DFT results

β-GaN, at 8 GPa | HSE | theoretical energy gap 3.34 eV [experimental value: GaN (cubic, F-43m) at ambient pressure: band gap 3.23 eV (300 K)]
ZnCrF6 (No. 148), under uniaxial strain of +2.4% in the [0001] direction, other dimensions fixed | GGA-PBEsol | lowest zone-center optical phonon frequency (negative if imaginary) 102.5 cm-1
AlB5N6 (No. 156), biaxial ε_∥ = +2.25%, (0001) plane | PET-OMAD-S (machine-learned potential) | strain energy E_s 16.72 meV per atom | direction-averaged in-plane stress σ_ip (positive for tension) 17.18 GPa
VW2NbSi8 (No. 123) | r²SCAN | average DOS within approximately ±0.4 eV of the Fermi level 0.255 states/eV per atom